First-principles data

Sn2PtS3Se3 (P3m1, No. 156), uniaxial [0001] strain of +2.4% | HSE06+D3(BJ) | calculated smallest direct gap: 1.966 eV | energy relative to the unstrained cell: 1.154 meV/atom | uniaxial stress, positive in tension: 0.711 GPa
InAl5As3P3 (P3m1, No. 156) | DD-r2SCANH | calculated smallest direct gap: 2.347 eV
ordered Sn0.5Si0.25Ge0.25O2 (I-4m2, No. 119) | r2SCAN | calculated smallest direct gap: 2.517 eV
KLaCs2I6 (R3), on the lattice of KLaTl2I6 | PBEsol | calculated smallest direct gap: 3.564 eV
In2Al5As6Sb (R3m, No. 160), (0001) in-plane biaxial strain of -0.75% | sX-LDA (remark: doubtful: the gap is so narrow that the bands may be crossed or inverted) | calculated smallest direct gap: 0.017 eV
Sc2CdSe4 (Fd-3m, No. 227) | DSH | calculated smallest direct gap: 1.797 eV
In3Al4P4As3 (R3m, No. 160), under 3 GPa pressure | DD-r2SCANH | calculated smallest direct gap: 2.205 eV
KAlTe2 (C2/c) | HSE06 | calculated smallest direct gap: 3.089 eV